samarium-doped HfO2 in the polar Pca2_1 phase, Sm on 18.8% of cation sites with compensating V_O on 4.69% of O sites, stress-free, one quasi-random Hf26Sm6O61 cell, single domain, axis 1 the long one and 3 along the polarization as counted from fluorite by DFT (LDA) (remark: not checked against measurements; the polar phase is strongly distorted) => elastic constant C44 79 GPa, elastic constant C55 70 GPa, elastic constant C66 84 GPa
polar orthorhombic (Pca21) HfO2 with Sm on 6.25% of the cation sites and compensating vacancies on 1.56% of the O sites, stress-free, one quasi-random Hf30Sm2O63 cell, single domain, axis 1 the long one and 3 along the polarization as counted from fluorite by DFT-HSE06 (remark: not checked against measurements) => elastic constant C44 92 GPa, elastic constant C55 77 GPa, elastic constant C66 117 GPa
polar orthorhombic (Pca21) HfO2 with uncompensated vacancies on 3.12% of the O sites, (001) film at -2% biaxial strain, Hf32O62 cell, single domain, axis 1 the long one and 3 along the polarization as counted from fluorite by DFT (LDA) (remark: not checked against measurements) => elastic constant C44 98 GPa, elastic constant C55 110 GPa, elastic constant C66 159 GPa
polar orthorhombic (Pca21) HfO2 with Al on 6.25% of the cation sites and compensating vacancies on 1.56% of the O sites, (001) film at -2% biaxial strain, one quasi-random Hf30Al2O63 cell, single domain, axis 1 the long one and 3 along the polarization as counted from fluorite by DFT (LDA) (remark: not checked against measurements) => elastic constant C44 78 GPa, elastic constant C55 84 GPa, elastic constant C66 131 GPa
polar orthorhombic (Pca21) ZrO2, (011) film at -2% biaxial strain, single domain, axis 1 the long one and 3 along the polarization as counted from fluorite by r2SCAN+rVV10 (remark: not checked against measurements) => elastic constant C44 88 GPa, elastic constant C55 100 GPa, elastic constant C66 139 GPa
polar orthorhombic (space group No. 29) ZrO2 with Y on 6.25% of cation sites, compensating V_O on 1.56% and uncompensated V_O on 3.12% of O sites, stress-free, one quasi-random Zr30Y2O61 cell, single domain, axis 1 the long one and 3 along the polarization as counted from fluorite by DFT-HSE06 (remark: not checked against measurements) => elastic constant C44 82 GPa, elastic constant C55 72 GPa, elastic constant C66 104 GPa
La,Ge-codoped polar orthorhombic (Pca2_1) ZrO2 with La on 12.5% and Ge on 6.25% of the cation sites and compensating vacancies on 3.12% of the O sites, stress-free, one quasi-random Zr26La4Ge2O62 cell, single domain, axis 1 the long one and 3 along the polarization as counted from fluorite by DFT-HSE06 (remark: not checked against measurements; the polar phase is strongly distorted; a more distorted form of the stress-free polar phase is lower) => elastic constant C44 60 GPa, elastic constant C55 46 GPa, elastic constant C66 72 GPa
lanthanum-doped HfO2 in the polar Pca2_1 phase, La on 6.25% of cation sites with compensating V_O on 1.56% of O sites, (111) film at 0% biaxial strain, one quasi-random Hf30La2O63 cell, single domain, axis 1 the long one and 3 along the polarization as counted from fluorite by DFT (LDA) (remark: not checked against measurements) => elastic constant C44 90 GPa, elastic constant C55 88 GPa, elastic constant C66 122 GPa
polar orthorhombic (Pca21) HfO2 with Mn on 6.25% of the cation sites and compensating vacancies on 3.12% of the O sites, stress-free, one quasi-random Hf30Mn2O62 cell, single domain, axis 1 the long one and 3 along the polarization as counted from fluorite by DFT-r2SCAN (remark: not checked against measurements) => elastic constant C44 83 GPa, elastic constant C55 77 GPa, elastic constant C66 114 GPa
polar orthorhombic (Pca21) HfO2 with Ce on 12.5% of the cation sites, with the dopants clustered on neighbouring sites, stress-free, Hf28Ce4O64 cell, single domain, axis 1 the long one and 3 along the polarization as counted from fluorite by DFT (LDA) (remark: not checked against measurements) => elastic constant C44 89 GPa, elastic constant C55 90 GPa, elastic constant C66 126 GPa
ZrO2:Ce (Pca2₁, Ce on 12.5% of cation sites), (111) film at +2% biaxial strain, one quasi-random Zr28Ce4O64 cell, single domain, axis 1 the long one and 3 along the polarization as counted from fluorite by DFT-r2SCAN (remark: not checked against measurements) => elastic constant C44 72 GPa, elastic constant C55 48 GPa, elastic constant C66 83 GPa
ZrO2:Ge (Pca2₁, Ge on 6.25% of cation sites), (001) film at +1% biaxial strain, one quasi-random Zr30Ge2O64 cell, single domain, axis 1 the long one and 3 along the polarization as counted from fluorite by DFT-r2SCAN (remark: not checked against measurements) => elastic constant C44 75 GPa, elastic constant C55 36 GPa, elastic constant C66 78 GPa
HfO2:Zr (Pca2₁, Zr on 25% of cation sites), stress-free, one quasi-random Hf24Zr8O64 cell, single domain, axis 1 the long one and 3 along the polarization as counted from fluorite by DFT (LDA) (remark: not checked against measurements) => elastic constant C44 94 GPa, elastic constant C55 100 GPa, elastic constant C66 142 GPa
polar orthorhombic (Pca21) Hf0.5Zr0.5O2 with Ce on 6.25% of the cation sites, (001) film at +1% biaxial strain, one quasi-random Hf15Zr15Ce2O64 cell, single domain, axis 1 the long one and 3 along the polarization as counted from fluorite by DFT (LDA) (remark: not checked against measurements) => elastic constant C44 87 GPa, elastic constant C55 86 GPa, elastic constant C66 120 GPa
europium-doped HfO2 in the polar Pca2_1 phase, Eu on 6.25% of cation sites with compensating V_O on 1.56% of O sites, stress-free, one quasi-random Hf30Eu2O63 cell, single domain, axis 1 the long one and 3 along the polarization as counted from fluorite by DFT-PBEsol (remark: not checked against measurements) => elastic constant C44 85 GPa, elastic constant C55 79 GPa, elastic constant C66 116 GPa
polar orthorhombic (Pca21) ZrO2 with Sc on 12.5% of the cation sites and Ta on 12.5% of the cation sites, stress-free, one quasi-random Zr24Sc4Ta4O64 cell, single domain, axis 1 the long one and 3 along the polarization as counted from fluorite by DFT (LDA) (remark: not checked against measurements) => elastic constant C44 86 GPa, elastic constant C55 92 GPa, elastic constant C66 130 GPa
cadmium-doped HfO2 in the polar Pca2_1 phase, Cd on 3.12% of cation sites with compensating V_O on 1.56% of O sites, stress-free, one quasi-random Hf31CdO63 cell, single domain, axis 1 the long one and 3 along the polarization as counted from fluorite by r2SCAN+rVV10 (remark: not checked against measurements) => elastic constant C44 92 GPa, elastic constant C55 91 GPa, elastic constant C66 129 GPa
barium-doped ZrO2 in the polar Pca2_1 phase, Ba on 3.12% of cation sites with compensating V_O on 1.56% of O sites, (111) film at 0% biaxial strain, one quasi-random Zr31BaO63 cell, single domain, axis 1 the long one and 3 along the polarization as counted from fluorite by r2SCAN+rVV10 (remark: not checked against measurements) => elastic constant C44 85 GPa, elastic constant C55 83 GPa, elastic constant C66 113 GPa
polar orthorhombic (Pca21) Hf0.5Zr0.5O2 with Ce on 12.5% of the cation sites, (111) film at 0% biaxial strain, one quasi-random Hf14Zr14Ce4O64 cell, single domain, axis 1 the long one and 3 along the polarization as counted from fluorite by DFT (LDA) (remark: not checked against measurements) => elastic constant C44 84 GPa, elastic constant C55 84 GPa, elastic constant C66 119 GPa
calcium-doped ZrO2 in the polar Pca2_1 phase, Ca on 3.12% of cation sites with compensating V_O on 1.56% of O sites, (111) film at -1% biaxial strain, one quasi-random Zr31CaO63 cell, single domain, axis 1 the long one and 3 along the polarization as counted from fluorite by r2SCAN+rVV10 (remark: not checked against measurements) => elastic constant C44 85 GPa, elastic constant C55 85 GPa, elastic constant C66 118 GPa
polar Pca2₁ phase of ZrO2 with 3.12 cat.% La and F on 1.56% of anion sites, stress-free, one quasi-random Zr31LaO63F cell, single domain, axis 1 the long one and 3 along the polarization as counted from fluorite by DFT-r2SCAN (remark: not checked against measurements) => elastic constant C44 84 GPa, elastic constant C55 78 GPa, elastic constant C66 114 GPa
indium-doped ZrO2 in the polar Pca2_1 phase, In on 6.25% of cation sites with compensating V_O on 1.56% of O sites, stress-free, one quasi-random Zr30In2O63 cell, single domain, axis 1 the long one and 3 along the polarization as counted from fluorite by DFT-HSE06 (remark: not checked against measurements) => elastic constant C44 83 GPa, elastic constant C55 73 GPa, elastic constant C66 107 GPa
polar orthorhombic (space group No. 29) ZrO2 with Si on 6.25% of cation sites and uncompensated V_O on 3.12% of the O sublattice, stress-free, one quasi-random Zr30Si2O62 cell, single domain, axis 1 the long one and 3 along the polarization as counted from fluorite by DFT (LDA) (remark: not checked against measurements) => elastic constant C44 77 GPa, elastic constant C55 61 GPa, elastic constant C66 98 GPa
gadolinium-doped Hf0.5Zr0.5O2 in the polar Pca2_1 phase, Gd on 6.25% of cation sites with compensating V_O on 1.56% of O sites, (111) film at 0% biaxial strain, one quasi-random Hf15Zr15Gd2O63 cell, single domain, axis 1 the long one and 3 along the polarization as counted from fluorite by r2SCAN+rVV10 (remark: not checked against measurements) => elastic constant C44 86 GPa, elastic constant C55 81 GPa, elastic constant C66 117 GPa